Compound & System & Functional & Remark & Workfunction [eV] \\
\hline
Sc$_{2}$MgB$_{6}$ & thin (10$\bar{1}$0)-oriented layer, about 14 Å thick ({11-20} on the underlying hexagonal axes) & HSE06 & doubtful & 3.85 \\